Within DFT-HSE06, a (110) slab of Mg2NiTa2O8 [C2/c] (O-terminated, with O beneath, from the bulk band edges) is found to have an IP of 7.80 eV.

Antisite tin on the zinc sublattice in stannite-type Ag2ZnSnS4 was studied in DFT-HSE06 (remark: further charges may be stable), where its trap level E_t − E_v (+2/+1) equals 0.75 eV, its trap depth E_c − E_t (+2/+1) equals 0.59 eV, its trap level E_t − E_v (+1/0) equals 0.82 eV and its donor ionization energy (+1/0) equals 0.52 eV.